HSE06@PBE predicts that a (11-20) slab of CdMgTe2 (space group #156) (9.1-Å-thick slab) has an ionization potential (IP) of 6.1 eV.
HSEsol predicts that the (010) surface of SiGe (space group Cm) (7.9 Å film, hydrogen-capped) has an ionization potential (IP) of 5.1 eV.
PBE gives the (110) surface of rock-salt SrTe (space group Fm-3m) (4.8 Å film) an ionization potential (IP) of 4.7 eV.
PBEsol predicts that the (100) surface of SrHfO3 (space group Pnma) (5.8 Å film) has an ionization potential (IP) of 5.0 eV.
HSE06@PBE gives a (010) slab of GaAl2PAs2 (space group #44) (12.0-Å-thick slab) an ionization potential (IP) of 5.7 eV.
r²SCAN+D3(BJ)-ATM gives a (100) slab of alpha-MgH2 (15.6-Å-thick slab) an ionization potential (IP) of 6.4 eV.
PBE gives a (010) slab of AgCuS (space group #63) (3.4-Å-thick slab) an ionization potential (IP) of 5.2 eV.
HSE06 gives a two-dimensional (2D) nanosheet of MgSnIBr5 (remark: doubtful) an ionization potential (IP) of 7.6 eV.
PBE+D3 gives a (110) slab of NaLaO2 (space group #141) (8.5-Å-thick slab) an ionization potential (IP) of 3.3 eV.
PBEsol+D3 gives a (110) slab of chalcopyrite CuInTe2 (4.5-Å-thick slab) an ionization potential (IP) of 4.7 eV.
LDA gives a (10-10) slab of InSc2N3 (space group #164) (11.2-Å-thick slab) an ionization potential (IP) of 4.1 eV.
PBE gives a (11-20) slab of Ca2SbCl (space group #156) (4.6-Å-thick slab) an ionization potential (IP) of 4.1 eV.
HSEsol gives a two-dimensional (2D) nanosheet of PtS2 (space group #164) (5L) an ionization potential (IP) of 5.7 eV.
PBE gives a (100) slab of ZrTiO4 (space group #119) (7.7-Å-thick slab) an ionization potential (IP) of 6.7 eV.
PBEsol gives a two-dimensional (2D) nanosheet of Sb4S3SeTe2 (remark: doubtful) an ionization potential (IP) of 5.2 eV.
WC gives a sheet of WTe2 (under -0.75% of biaxial strain in its plane) an ionization potential (IP) of 4.6 eV.